r2SCAN ΔSCF gives the (Te_P + Si_Ga) complex in zincblende GaP (charge 0, atom: Si with 3 P at 2.29 Å and 3 Ga at 2.91 to 2.92 Å, part of the defect) (remark: such values missed their lab check; one k-point can split like atoms by about 0.3 eV; the frozen core may make Si's shifts 10 to 20% too large) a Si 2p core-level shift with respect to Si_Ga in the +1 charge state of -1.85 eV, a Si 2p BE shift due to initial-state effects, relative to the Si-on-Ga defect at q = +1 of -1.69 eV and a final-state relaxation contribution to the Si 2p BE shift (reference: Si on the Ga sublattice at charge +1) of -0.16 eV.
optB88-vdW//rev-vdW-DF2 gives the reaction cyclo[CH2CH2CH2CHCH]* → cyclo[CH2CH2CHCHCH]* + H* on Pt(111) (remark: not checked against measurements) a ΔrE for separately adsorbed species of -0.06 eV.
DFT-LDA gives Si/Ce co-substituted Pca2₁ HfO2 (Si on 3.12% of cation sites, Ce on 3.12% of cation sites) (zero external stress, random alloy modelled by one Hf30SiCeO64 SQS) (remark: not checked against measurements; uncertain, as one strain is very soft) an arithmetic mean of the Voigt and Reuss bulk moduli of 227 GPa and an isotropic aggregate shear modulus, (GV + GR)/2 of 110 GPa.
HSE06 ΔSCF on r2SCAN geometries gives the point defect Rh_i in zincblende GaAs (charge -1, atom: As with 4 Ga at 2.40 to 2.55 Å and 1 Rh at 2.47 Å, 2.5 Å from the defect) (remark: such values missed their lab check; one k-point can split like atoms by about 0.3 eV) an As 3d binding energy shift with respect to the pristine bulk of -0.60 eV.
rev-vdW-DF2 predicts that the SiH3SiH2SiH2–H bond-breaking step Si3H8* → SiH3SiH2SiH2* + H* on Si-terminated Mo3Si(110) with 3.7 PF3 nm⁻² preadsorbed (lateral cell area: 1.35 nm²) (remark: the layer rearranges into a higher form than its reference, and a lower one may exist) has a TS Si···H distance (bond cleavage) of 2.25 Å, an imaginary frequency of the transition state (magnitude, rigid slab) of 508 cm-1, a q_Bader(ads) at the TS of -0.33 e and an E_ZPE(TS) − E_ZPE(IS) of -0.06 eV.
r2SCAN + T-matrix and Boltzmann transport predicts that the point defect Ti_C in 3C-SiC (q = +1, S = 1/2, Ti displaced into an interstitial-vacancy-like configuration, without electron-phonon scattering) (remark: this method missed its lab check on dopants that give free carriers; the defect's scattering is probably a little low; leaves out scattering by the defect's spin or reorientation; may not be converged in the phonon mesh; rough, as it's largely extrapolated to long waves) has a 300 K lattice thermal conductivity at a defect density of 1E21 cm-3 of 78.3 W/(m·K).
PBEsol on HSE06 geometries predicts that technetium substituting for zinc in ZnO (zinc oxide) (q = +3, S = 1, approx. C3v) has a summed spin population Σρ(O) of 0.52 electrons, a summed spin population Σρ(Tc) of 1.38 electrons and a summed spin population Σρ(Zn) of 0.10 electrons.
r2SCAN+rVV10 predicts that the etch step (*C)2(*CH)CH + HF(g) → (*C)(*CH)CHF + *CH (HF breaking the C-C back bond) on C(100)-(2×1):H diamond with one H per dimer C (1.01 nm² slab model) has an outward dipole moment of the cell at the TS relative to the unreacted surface of -0.45 e Å and an outward supercell dipole with surface-bound products minus that of the starting surface of -0.12 e Å.
r2SCAN-D4/SMD//B3LYP-D4 predicts that the aqueous cleavage of the Si-N bond of Si(OH)3-NHSiH3 (a cluster model of silicon nitride) by HF (4 further explicit waters, etchant at 1 mol/L, associative path) (remark: this method missed its lab check; the change with temperature is unreliable; ωB97M-V's Si-N barriers are far below those from measured etch rates) has a decadic logarithm of the Eyring–Polanyi rate per bond in s⁻¹ at 80 °C with etchant at 1 mol dm⁻³ of 4.7.
HSE06 hybrid DFT gives the point defect Sn_Zn in cubic ZnTe (F-43m, no. 216) (charge-state-specific ground-state geometry) (remark: not checked against measurements) a defect level E(+1/0) − Ev, hydrostatic strain with ΔV/V₀ = -1.5% of 1.044 eV, a defect level E(+1/0) − Ev, hydrostatic strain with ΔV/V₀ = +1.5% of 1.015 eV, a defect level E(+1/0) − Ev, (001) biaxial strain of -2% of 0.981 eV, a defect level E(+1/0) − Ev, (001) biaxial strain of +2% of 0.908 eV, a thermodynamic transition level ε(+1/0) relative to the valence band maximum, uniaxial stress along [110] giving -1% strain of 0.981 eV and a thermodynamic transition level ε(+1/0) relative to the valence band maximum, uniaxial stress along [110] giving +1% strain of 0.994 eV.
ωB97M-V/SMD//B3LYP-D4 gives Si-O bond breaking by acid hydrolysis (H3O⁺, aqueous) in the Si(OSiH3)(OH)2-OSiH3 cluster model of SiO2 (no further explicit waters, etchant at 1 mol/L, associative path) (remark: this method missed its lab check; the change with temperature is unreliable; with so few waters the barrier may be far off) an activation free energy at 80 °C (largest rise from the reactants or any earlier minimum) of 81.1 kJ mol⁻¹, a decadic logarithm of the Eyring–Polanyi rate per bond in s⁻¹ at 80 °C with etchant at 1 mol dm⁻³ of 0.9, an activation free energy at 160 °C (largest rise from the reactants or any earlier minimum) of 90.5 kJ mol⁻¹ and a decadic logarithm of the Eyring–Polanyi rate per bond in s⁻¹ at 160 °C with etchant at 1 mol dm⁻³ of 2.0.
HSE06 hybrid DFT gives Ga on Al's site next to N on O's site in alpha-Al2O3 (R-3c) (charge 0, spin 1/2, about C1 symmetry, nucleus: O with 4 Al at 1.87 to 2.02 Å, 2.66 Å from the atom with the most spin) an a_iso(¹⁷O) of -15.5 MHz, a ¹⁷O dipolar hyperfine coupling T (A∥ = a_iso + 2T) of -7.47 MHz, a ¹⁷O NQCC of 2.41 MHz, a nuclear quadrupole coupling asymmetry η of 0.55, a local spin population from Voronoi analysis of 0.043 electrons and an integrated s spin density inside the atomic PAW sphere of 0.002 electrons.
DFT (PBEsol) gives the band of the wag of NH2 bonded to Si (the lower in wavenumber of 2 such; one mode per cell) at the reacting site after the step N-H* + SiMe3(NMe2) → N-SiMe3* + HNMe2 on Si(100)-(2×1) with coadsorbed NH2 and H (one pair per dimer, all NH2 along one edge of the dimer row) (A_cell = 1.2 nm²) (remark: the product may have lower forms) a harmonic frequency ω of 562 cm-1.
RPBE on rescaled r2SCAN geometries gives tetragonal Pt2Si (I4/mmm, no. 139) (remark: not checked against measurements) a bulk ballistic G/A along [100] (T = 300 K) of 0.489 ×10¹⁵ S/m².
PBEsol at r2SCAN's lattice predicts that In on Ga's site next to Si on Ga's site in wurtzite GaN (P63mc) (charge +1, C1 symmetry, local vibrational mode: the 2nd highest of 7, mainly a stretch of N-Si) has a harmonic frequency ω of 772 cm-1.
RPBE on r2SCAN geometries predicts that the point defect Cr_Zr in hexagonal Zr (P6_3/mmc, no. 194) (remark: not checked against measurements) has an E_sol(Cr) vs. bulk Cr of 0.96 eV.